DFT results

Calculations on La1 Rh1 Si3 in I4mm (r2SCAN-relaxed structure) with r²SCAN + SOC yield a ballistic conductance per unit area across the (001) plane of 0.394 ×10¹⁵ S/m², a ballistic conductance per unit area across the (100) plane of 0.430 ×10¹⁵ S/m², a ballistic conductance per unit area across the (110) plane of 0.445 ×10¹⁵ S/m², a ballistic conductance per unit area across the (101) plane of 0.441 ×10¹⁵ S/m² and a ballistic conductance per unit area across the (111) plane of 0.445 ×10¹⁵ S/m².
Calculations on tin interstitial in amorphous Ti42C17N41 (geometry-optimized from the largest cavities, site average) with r2SCAN (remark: this method missed its lab check; a learned potential made the glass; some hops end in hardly any well; the glass settled further at some sites; single hops understate the barrier to diffusion) yield a minimum single-hop barrier of 1.54 eV and a solution energy at the transition state of the lowest-barrier hop (bulk Sn reference) of 2.82 eV.
Calculations on a surface O atom (bonded to H and 2 Hf; donating an H bond to O; 2.6 Å below the surface's top heavy atom) of amorphous HfO2 with a surface OH density of 6.7 nm⁻² with r²SCAN ΔSCF on r²SCAN+rVV10 geometries (remark: its lab check passed, but had no case like this; one small patch, and a learned potential made the glass) yield an O 1s XPS binding energy on the vacuum scale with single-line experimental calibration of 535.39 eV, an oxygen 1s core-electron binding energy shift (ΔCEBE) from the same level in the substrate of 1.04 eV, an initial-state contribution to the substrate-referenced oxygen 1s binding-energy shift of 0.34 eV and a final-state contribution to the O 1s core-level shift relative to the substrate peak of 0.70 eV.
With B2GP-PLYP-D3(BJ)//ωB97X-D3(BJ), we obtain for the gas-phase dissociative ionization e⁻ + BMe(OEt) → BMe⁺ + OEt + 2 e⁻ (remark: not checked against measurements; a structure keeps a stray imaginary mode) a thermochemical threshold Eth(0 K) of 13.37 eV.
With LAK, we obtain for Al3 Cu2 in P-3m1 (remark: not checked against measurements) a spin-summed Fermi surface area of 21.8 Å⁻², a mean Fermi velocity vF of 11.1 ×10⁵ m/s and a g(EF), electronic density of states per atom at the Fermi level of 0.186 states/(eV atom).
Calculations on the gas-phase dissociative electron attachment e⁻ + PbBr3 → PbBr2⁻ + Br with ωB97M-V//ωB97X-D3(BJ) (remark: not checked against measurements) yield a thermochemical threshold Eth(0 K) of -1.13 eV.
With PBE0-D3(BJ)//ωB97X-D3(BJ), we obtain for the gas-phase dissociation SiH(NH2)2 → SiH(NH2) + NH2 (remark: not checked against measurements) a bond dissociation energy at 0 K of 2.87 eV.
With r²SCAN+rVV10, we obtain for magnesium- and tantalum-codoped wurtzite GaN, with 4.17% and 2.08% of cation sites occupied, respectively (stress-free, Ga45Mg2TaN48 SQS supercell, one configuration) (remark: not checked against measurements) a c-axis longitudinal acoustic velocity with piezoelectric stiffening of 7.93 km/s.
With r²SCAN+rVV10, we obtain for AlN in the flat-layer P6_3/mmc-type hexagonal structure (planarity imposed), with Zn on 33.3% and V on 16.7% of cation sites (stress-free, Al24Zn16V8N48 SQS supercell, one configuration) a volume/cation of 20.77 Å³ and a c/a axial ratio of 1.311.
With r²SCAN on r²SCAN+rVV10 geometries, we obtain for an N atom (in C7H12NZr; bonded to 2 C and Zr) of the adsorbed product of the step O-Zr(C5H5)(NMe2)2* → O-ZrH(C5H5)(NMe2)* + MeN=CH2 (earlier: ZrCp(NMe2)3 binds at O-H and loses NMe2 as HNMe2) on OH-terminated α-cristobalite SiO2(101) bearing 4.9 single Si–OH groups per square nanometer (0.61 nm⁻² coverage) (remark: the product may have lower forms) a ground-state QTAIM charge of N of -1.27 e, a Bader atomic charge q(N) in the core-hole final state, hole charge counted of -1.19 e and a ΔN_Bader of the adsorbate (core-hole state minus ground state, overestimates charge transfer) of 0.13.
With harmonic transition-state theory on rev-vdW-DF2, we obtain for the reaction CoH* + H* → Co* + H2* on Al/Co-terminated CoAl(110) (remark: this method missed its lab check on barriers; the program warned about an electronic state; probably too high; only an estimate, as no saddle converged) a log10 k_fwd (s⁻¹ per site, unit coverages) at 200 °C of 4.5, a log10 k_fwd (s⁻¹ per site, unit coverages) at 300 °C of 6.6, a log10 k_fwd (s⁻¹ per site, unit coverages) at 400 °C of 8.1 and a log10 of the reverse rate constant in s⁻¹ at 300 °C, per site at unit coverages of 12.7.
Calculations on Ir dissolved interstitially in low-k organosilicate glass (SiCOH) with two CH3 groups for every three Si (midgap Fermi level) with r²SCAN+rVV10 on r²SCAN geometries (remark: not checked against measurements; the glass is a bond-switching model) yield an energetically favored charge state of 0.00 e.